DFT results

| Crystal | Space group | Case | Method | Electron MFP at 300 K [nm] |
|---|---|---|---|---|
| Ta (tantalum metal) | Im-3m, #229 | +2.4% uniaxial strain parallel to [111] | r2SCAN | 3.115 |